{"compound": "stack of α-In2Se3 (fourfold side up), α-In2Se3 (fourfold side down) and α-In2Se3 (fourfold side down) (bottom to top) in AcBbA BaAcB AbBcA stacking", "system": "stacking listed bottom to top, anions in uppercase", "method": "rev-vdW-DF2", "remark": "not checked against measurements; rough, as the gap is nearly or fully closed", "energy of the valence band top measured from the vacuum level above [eV]": -6.480, "conduction band edge Ec relative to the vacuum level on the upper side [eV]": -6.562}
{"compound": "5-layer stack of GaS in AbbA BccB AbbA BccB AbbA stacking", "system": "stacking listed bottom to top, anions in uppercase", "method": "rev-vdW-DF2 with spin-orbit coupling", "remark": "not checked against measurements", "VB maximum position w.r.t. the vacuum above the slab (at 0.07 of the Γ→K segment) [eV]": -5.862, "projected weight of the highest-energy valence band state on layer 1 from the bottom [%]": 8, "projected weight of the highest-energy valence band state on layer 2 from the bottom [%]": 25, "projected weight of the highest-energy valence band state on layer 3 from the bottom [%]": 33, "projected weight of the highest-energy valence band state on layer 4 from the bottom [%]": 25, "projected weight of the highest-energy valence band state on layer 5 from the bottom [%]": 8}
{"compound": "a 5-layer stack of GaSe in AbbA CaaC AbbA CaaC AbbA stacking", "system": "sites lettered from the bottom, anions in capitals", "method": "r2SCAN+rVV10", "remark": "not checked against measurements", "VB maximum position w.r.t. the vacuum above the slab (at 0.04 of the Γ→K segment) [eV]": -5.443, "projected weight of the highest-energy valence band state on layer 1 from the bottom [%]": 9, "projected weight of the highest-energy valence band state on layer 2 from the bottom [%]": 25, "projected weight of the highest-energy valence band state on layer 3 from the bottom [%]": 33, "projected weight of the highest-energy valence band state on layer 4 from the bottom [%]": 25, "projected weight of the highest-energy valence band state on layer 5 from the bottom [%]": 9}
{"compound": "a 4-layer stack of WSe2 in AbA CaC AbA BaB stacking", "system": "sites lettered from the bottom, anions in capitals", "method": "optB86b-vdW", "remark": "not checked against measurements", "energy of the valence band top measured from the vacuum level above [eV]": -5.087, "conduction band edge Ec relative to the vacuum level on the upper side [eV]": -3.970}
{"compound": "vdW heterobilayer (top layer PtS2, bottom layer GaS, parallel orientation, AbbA CaB stacking)", "system": "site letters run upward, cations lowercase and anions uppercase, layers constrained to equal in-plane lattice constants", "method": "rev-vdW-DF2", "remark": "not checked against measurements", "energy of the valence band top measured from the vacuum level above [eV]": -6.206, "conduction band edge Ec relative to the vacuum level on the upper side [eV]": -4.810}
{"compound": "antiparallel-stacked HfSe2 bilayer in the AbC AcB configuration", "system": "out-of-plane pressure of 2 GPa, stacking labeled bottom to top, anions in uppercase", "method": "rev-vdW-DF2 with spin-orbit coupling", "remark": "not checked against measurements", "VBM at Γ relative to the vacuum level above [eV]": -5.385, "projected weight of the highest-energy valence band state on layer 1 from the bottom [%]": 74, "projected weight of the highest-energy valence band state on layer 2 from the bottom [%]": 26, "CBM at M vs. vacuum (top surface) [eV]": -5.160, "CBM weight on layer 1 from the bottom [%]": 10, "CBM weight on layer 2 from the bottom [%]": 90}
{"compound": "a 4-layer stack of BN in Ab Ca Ac Ca stacking", "system": "sites lettered from the bottom, anions in capitals", "method": "rev-vdW-DF2 with spin-orbit coupling", "remark": "not checked against measurements", "VB maximum position w.r.t. the vacuum above the slab (at 0.93 of the Γ→K segment) [eV]": -6.035, "projected weight of the highest-energy valence band state on layer 1 from the bottom [%]": 1, "projected weight of the highest-energy valence band state on layer 2 from the bottom [%]": 20, "projected weight of the highest-energy valence band state on layer 3 from the bottom [%]": 44, "projected weight of the highest-energy valence band state on layer 4 from the bottom [%]": 35, "CBM at M vs. vacuum (top surface) [eV]": -1.765}
{"compound": "stack of MoS2, WS2 and WS2 (bottom to top) in AbA BcB CbC stacking", "system": "site letters run upward, cations lowercase and anions uppercase, layers constrained to equal in-plane lattice constants", "method": "rev-vdW-DF2 with spin-orbit coupling", "remark": "not checked against measurements", "VBM at Γ relative to the vacuum level above [eV]": -5.457, "projected weight of the highest-energy valence band state on layer 1 from the bottom [%]": 14, "projected weight of the highest-energy valence band state on layer 2 from the bottom [%]": 61, "projected weight of the highest-energy valence band state on layer 3 from the bottom [%]": 25, "conduction band minimum at K relative to the top vacuum level [eV]": -4.463, "CBM weight on layer 1 from the bottom [%]": 100}